Calculated properties

According to ωB97M-V/SMD//B3LYP-D4, the first transition state in the aqueous cleavage of the Si-N bond of Si(NH2)F2-NHSiH3 (a cluster model of silicon nitride) by F⁻ (3 further explicit waters, etchant at 1 mol/L, associative path; at this point: Si-O forms) has a Wiberg bond order (WBO) of the silicon–nitrogen bond to the leaving group of 0.82, a central Si atomic charge (IAO) of 1.92 e, a q_IAO(leaving N) of -1.21 e and a bond order (Wiberg) of the nascent Si–O bond of 0.14.

At the ωB97M-V/SMD//B3LYP-D4 level, the fifth intermediate in the aqueous cleavage of the Si-N bond of Si(NH2)2F-NH2 (a cluster model of silicon nitride) by acid hydrolysis with H3O⁺ (3 further explicit waters, etchant at 1 mol/L, associative path; at this point: adduct) shows a Wiberg bond order (WBO) of the silicon–nitrogen bond to the leaving group of 0.45, a central Si atomic charge (IAO) of 1.82 e and a q_IAO(leaving N) of -0.75 e.

According to ωB97M-V/SMD//B3LYP-D4, the first intermediate in the aqueous cleavage of the Si-N bond of Si(NHSiH3)2F-NHSiH3 (a cluster model of silicon nitride) by HO2⁻ (keeping its O-O bond) (3 further explicit waters, etchant at 1 mol/L, associative path; at this point: adduct) has a Wiberg bond order (WBO) of the silicon–nitrogen bond to the leaving group of 0.68, a central Si atomic charge (IAO) of 1.76 e, a q_IAO(leaving N) of -1.16 e and a Wiberg bond order of the new Si–O bond of 0.50.

At the ωB97M-V/SMD//B3LYP-D4 level, the sixth transition state in the aqueous cleavage of the Si-N bond of Si(NH2)2F-NHSiH3 (a cluster model of silicon nitride) by water (helped by H3PO4) (3 further explicit waters, etchant at 1 mol/L, associative path; at this point: Si-O forms) shows a Wiberg bond order (WBO) of the silicon–nitrogen bond to the leaving group of 0.70, a central Si atomic charge (IAO) of 1.81 e, a q_IAO(leaving N) of -1.18 e and a bond order (Wiberg) of the nascent Si–O bond of 0.16.

According to ωB97M-V/SMD//B3LYP-D4, TS1 of Si(NH2)2F-N(SiH3)2 + H2O (silicon nitride cluster model, Si–N cleavage, H3PO4-assisted, aq.) (3 further explicit waters, etchant at 1 mol/L, associative path; at this point: Si-O forms) has a Wiberg bond order (WBO) of the silicon–nitrogen bond to the leaving group of 0.82, a central Si atomic charge (IAO) of 1.88 e and a q_IAO(leaving N) of -1.33 e.

At the ωB97M-V/SMD//B3LYP-D4 level, the fourth intermediate in the aqueous cleavage of the Si-N bond of Si(NH2)2F-NHSiH3 (a cluster model of silicon nitride) by water (helped by NH3) (3 further explicit waters, etchant at 1 mol/L, associative path; at this point: adduct) shows a Wiberg bond order (WBO) of the silicon–nitrogen bond to the leaving group of 0.43, a central Si atomic charge (IAO) of 1.79 e, a q_IAO(leaving N) of -0.95 e and a Wiberg bond order of the new Si–O bond of 0.87.

According to ωB97M-V/SMD//B3LYP-D4, the first transition state in the aqueous cleavage of the Si-N bond of Si(OH)2F-NHSiH3 (a cluster model of silicon nitride) by F⁻ (3 further explicit waters, etchant at 1 mol/L, associative path; at this point: Si-F forms) has a Wiberg bond order (WBO) of the silicon–nitrogen bond to the leaving group of 0.78, a central Si atomic charge (IAO) of 1.92 e, a q_IAO(leaving N) of -1.20 e and a bond order (Wiberg) of the nascent Si–F bond of 0.14.

According to ωB97M-V/SMD//B3LYP-D4, the second intermediate in the aqueous cleavage of the Si-N bond of Si(NH2)2F-NHSiH3 (a cluster model of silicon nitride) by acetic acid (3 further explicit waters, etchant at 1 mol/L, associative path; at this point: adduct) has a Wiberg bond order (WBO) of the silicon–nitrogen bond to the leaving group of 0.77, a central Si atomic charge (IAO) of 1.80 e, a q_IAO(leaving N) of -1.18 e and a Wiberg bond order of the new Si–O bond of 0.66.

At the ωB97M-V/SMD//B3LYP-D4 level, the first transition state in the aqueous cleavage of the Si-N bond of Si(OH)3-N(SiH3)2 (a cluster model of silicon nitride) by water (helped by NH4⁺) (3 further explicit waters, etchant at 1 mol/L, associative path; at this point: Si-O forms and H transfer) shows a Wiberg bond order (WBO) of the silicon–nitrogen bond to the leaving group of 0.42, a central Si atomic charge (IAO) of 1.83 e, a q_IAO(leaving N) of -1.09 e and a bond order (Wiberg) of the nascent Si–O bond of 0.34.

At the ωB97M-V/SMD//B3LYP-D4 level, the first intermediate in the aqueous cleavage of the Si-N bond of Si(NH2)3-N(SiH3)2 (a cluster model of silicon nitride) by HF (3 further explicit waters, etchant at 1 mol/L, associative path; at this point: adduct) shows a Wiberg bond order (WBO) of the silicon–nitrogen bond to the leaving group of 0.65, a central Si atomic charge (IAO) of 1.76 e, a q_IAO(leaving N) of -1.34 e and a Wiberg bond order of the new Si–F bond of 0.48.

At the ωB97M-V/SMD//B3LYP-D4 level, transition state 1 of the Si(NHSiH3)(OH)2-NHSiH3 + OH⁻ reaction in water (Si-N cleavage, silicon nitride cluster model) (3 further explicit waters, etchant at 1 mol/L, associative path; at this point: Si-O forms) shows a Wiberg bond order (WBO) of the silicon–nitrogen bond to the leaving group of 0.76, a central Si atomic charge (IAO) of 1.79 e, a q_IAO(leaving N) of -1.18 e and a bond order (Wiberg) of the nascent Si–O bond of 0.23.

At the ωB97M-V/SMD//B3LYP-D4 level, the second transition state for Si–N bond cleavage in Si(CH3)(OH)2-NHSiH3 (SiCN cluster model) by HF in aqueous solution (3 further explicit waters, etchant at 1 mol/L, associative path; at this point: Si-N breaks) shows a Wiberg bond order (WBO) of the silicon–nitrogen bond to the leaving group of 0.19, a central Si atomic charge (IAO) of 1.84 e and a q_IAO(leaving N) of -0.98 e.

At the ωB97M-V/SMD//B3LYP-D4 level, the second transition state in the aqueous cleavage of the Si-N bond of Si(NH2)2F-NHSiH3 (a cluster model of silicon nitride) by H2O2 (keeping its O-O bond) (3 further explicit waters, etchant at 1 mol/L, associative path; at this point: H transfer) (remark: a structure keeps a stray imaginary mode) shows a Wiberg bond order (WBO) of the silicon–nitrogen bond to the leaving group of 0.79, a central Si atomic charge (IAO) of 1.81 e and a q_IAO(leaving N) of -1.18 e.

At the ωB97M-V/SMD//B3LYP-D4 level, the sixth transition state in the aqueous cleavage of the Si-N bond of Si(NH2)3-NHSi(OH)3 (a cluster model of silicon nitride) by HF with H3O⁺ (3 further explicit waters, etchant at 1 mol/L, its parts already together, associative path; at this point: 2 H transfers) shows a Wiberg bond order (WBO) of the silicon–nitrogen bond to the leaving group of 0.46, a central Si atomic charge (IAO) of 1.77 e and a q_IAO(leaving N) of -0.96 e.

According to ωB97M-V/SMD//B3LYP-D4, the first intermediate in the aqueous cleavage of the Si-N bond of Si(OSiH3)(NH2)2-NHSiH3 (a cluster model of silicon oxynitride) by OH⁻ (3 further explicit waters, etchant at 1 mol/L, associative path; at this point: adduct) has a Wiberg bond order (WBO) of the silicon–nitrogen bond to the leaving group of 0.73, a central Si atomic charge (IAO) of 1.73 e and a q_IAO(leaving N) of -1.17 e.

According to ωB97M-V/SMD//B3LYP-D4, the second intermediate in the aqueous cleavage of the Si-N bond of Si(NHSiH3)2F-NHSiH3 (a cluster model of silicon nitride) by HO2⁻ (keeping its O-O bond) (3 further explicit waters, etchant at 1 mol/L, associative path; at this point: adduct) has a Wiberg bond order (WBO) of the silicon–nitrogen bond to the leaving group of 0.49, a central Si atomic charge (IAO) of 1.78 e, a q_IAO(leaving N) of -0.95 e and a Wiberg bond order of the new Si–O bond of 0.56.

At the ωB97M-V/SMD//B3LYP-D4 level, the first intermediate in the aqueous cleavage of the Si-N bond of Si(NH2)3-N(SiH3)2 (a cluster model of silicon nitride) by two HF (3 further explicit waters, etchant at 1 mol/L, its parts already together, associative path; at this point: adduct) shows a Wiberg bond order (WBO) of the silicon–nitrogen bond to the leaving group of 0.72, a central Si atomic charge (IAO) of 1.76 e, a q_IAO(leaving N) of -1.32 e and a Wiberg bond order of the new Si–F bond of 0.45.

According to ωB97M-V/SMD//B3LYP-D4, the third TS of NH3-promoted hydrolytic Si–N bond scission in aqueous Si(NHSiH3)2(OH)-NHSiH3 (a molecular model of silicon nitride) (3 further explicit waters, etchant at 1 mol/L, associative path; at this point: H transfer) has a Wiberg bond order (WBO) of the silicon–nitrogen bond to the leaving group of 0.56, a central Si atomic charge (IAO) of 1.74 e and a q_IAO(leaving N) of -1.03 e.

At the ωB97M-V/SMD//B3LYP-D4 level, the fourth transition state in the aqueous cleavage of the Si-N bond of Si(NH2)2F-NH2 (a cluster model of silicon nitride) by F⁻ (3 further explicit waters, etchant at 1 mol/L, associative path; at this point: Si-N breaks) shows a Wiberg bond order (WBO) of the silicon–nitrogen bond to the leaving group of 0.09, a central Si atomic charge (IAO) of 1.85 e and a q_IAO(leaving N) of -0.84 e.

At the ωB97M-V/SMD//B3LYP-D4 level, the second intermediate in the aqueous cleavage of the Si-N bond of Si(NHSiH3)2F-NHSiH3 (a cluster model of silicon nitride) by acid hydrolysis with H3O⁺ (3 further explicit waters, etchant at 1 mol/L, associative path; at this point: adduct) shows a Wiberg bond order (WBO) of the silicon–nitrogen bond to the leaving group of 0.78, a central Si atomic charge (IAO) of 1.79 e, a q_IAO(leaving N) of -1.18 e and a Wiberg bond order of the new Si–O bond of 0.62.

According to ωB97M-V/SMD//B3LYP-D4, the fourth transition state in the aqueous cleavage of the Si-N bond of SiF3-NHSi(OH)3 (a cluster model of silicon nitride) by OH⁻ (3 further explicit waters, etchant at 1 mol/L, associative path; at this point: Si-N breaks) has a Wiberg bond order (WBO) of the silicon–nitrogen bond to the leaving group of 0.10, a central Si atomic charge (IAO) of 1.97 e and a q_IAO(leaving N) of -1.03 e.

At the ωB97M-V/SMD//B3LYP-D4 level, the second intermediate species in hydrolytic Si–N bond scission aided by H3PO4 in Si(NHSiH3)(OH)2-NHSiH3 (a molecular model of silicon nitride) in aqueous medium (3 further explicit waters, etchant at 1 mol/L, associative path; at this point: adduct) shows a Wiberg bond order (WBO) of the silicon–nitrogen bond to the leaving group of 0.39, a central Si atomic charge (IAO) of 1.79 e and a q_IAO(leaving N) of -0.93 e.

At the ωB97M-V/SMD//B3LYP-D4 level, the first intermediate in the aqueous cleavage of the Si-N bond of Si(OSiH3)(NH2)2-NHSiH3 (a cluster model of silicon oxynitride) by acid hydrolysis with H3O⁺ (3 further explicit waters, etchant at 1 mol/L, associative path; at this point: adduct) shows a Wiberg bond order (WBO) of the silicon–nitrogen bond to the leaving group of 0.78, a central Si atomic charge (IAO) of 1.77 e and a q_IAO(leaving N) of -1.18 e.

At the ωB97M-V/SMD//B3LYP-D4 level, the third transition state in the aqueous cleavage of the Si-N bond of Si(NH2)3-NH2 (a cluster model of silicon nitride) by H3PO4 (3 further explicit waters, etchant at 1 mol/L, associative path; at this point: Si-O forms) shows a Wiberg bond order (WBO) of the silicon–nitrogen bond to the leaving group of 0.50, a central Si atomic charge (IAO) of 1.74 e, a q_IAO(leaving N) of -0.76 e and a bond order (Wiberg) of the nascent Si–O bond of 0.17.